Simulation summary

When TiCuAgF8 (P3m1) is calculated with HSE12s, the magnetic moment is 0.1 μB/atom.
When Ga1 La3 O1 (C2/m, no. 12) is calculated with MACE-MPA-0 (machine-learned potential), the ΔH_f is -1.4 eV/atom.
When Bi1 Br1 Ca1 S2(010) (C2/m, no. 12) (thickness t = 6.0 Å) is calculated with DFT (PBEsol), the ionization potential is 5.3 eV.
We ran optB88-vdW on Au1 Cu4 Zn4 (I4/mmm, no. 139) (remark: doubtful: it includes the strain energy of another functional's geometry) and found that its ΔH_f is -0.1 eV/atom.